Calculated properties

compound & system & method & remark & mean bond distance around Nb [Å] & shortest Nb–ligand distance [Å] & effective coordination number of Nb & maximum Nb displacement from the ideal position [Å] & maximum O displacement from the ideal position [Å] \\
\hline
perovskite BaTiO3 with 1 Na for Ba and 1 Nb for Ti in 8 formula units & one quasi-random cell, stress-free, space group R3m & r2SCAN+rVV10 & not checked against measurements & 1.993 & 1.952 & 5.9 & 0.11 & 0.04 \\